DFT-r2SCAN predicts that stannite Cu2HgGeS4 (I-42m) has a minimum site-exchange energy of two unlike atoms of 0.34 eV.
DFT-r2SCAN gives Pr2Cu2Cd (C2/m) a minimum site-exchange energy of two unlike atoms of 1.02 eV.